low-density amorphous SiO₂, one CO2 molecule, single-cell bottleneck in a ring containing 9 silicon and 9 oxygen atoms, center-to-nearest-atom distance 2.83 Å in the pristine glass, closest approach 2.89 Å between C and O | rev-vdW-DF2 on r2SCAN+rVV10 geometries (remark: not checked against measurements; the glass is a bond-switching model) | energy barrier for permeation from the gas phase to the highest saddle point on the most favourable path through the glass -0.14 eV | diffusion activation energy ED (maximum along the most favourable pathway through the glass, measured from the most stable site) 0.22 eV